Calculated properties

- Sc5C2 (space group C2/m): r²SCAN ΔE_f -0.48 eV per atom
- Mg3Zn2O5 (space group C2/m, no. 12): r²SCAN ΔE_f -2.40 eV per atom
- Ba3V2O7 (space group P21/m): r²SCAN ΔE_f -2.96 eV per atom
- In2TaO5 (space group Cmmm): r²SCAN ΔE_f -2.24 eV per atom
- In3NbS6 (space group Cm, no. 8): r2SCAN+rVV10 ΔE_f -0.90 eV per atom
- CoPd5Ge3 (space group P-62m, no. 189): r²SCAN ΔE_f -0.41 eV per atom
- La2Mg3Ge3 (space group P2/m, no. 10): r²SCAN ΔE_f -0.69 eV per atom
- GaV2O6 (space group P2_1/c, no. 14): r²SCAN ΔE_f -2.38 eV per atom
- FeGeS2 (space group C2/c): r2SCAN+rVV10 ΔE_f -0.36 eV per atom
- Cu4V3O8 (space group R3, no. 146): r2SCAN+U ΔE_f -1.65 eV per atom
- KSr7Ti5V3N16 (space group P4mm): r²SCAN ΔE_f -1.44 eV per atom
- SrSc3As3 (space group P3m1, no. 156): r²SCAN ΔE_f -1.31 eV per atom
- ZnSnSiO5 (space group P-1, no. 2): r2SCAN+rVV10 ΔE_f -2.26 eV per atom
- LiAg2VO4 (space group P2/c, no. 13): r²SCAN ΔE_f -1.66 eV per atom
- BaNi3Se4 (space group P-1, no. 2), no spin: r²SCAN ΔE_f -0.76 eV per atom
- IrTeF7 (space group P2_1/m, no. 11): r2SCAN+rVV10 ΔE_f -1.88 eV per atom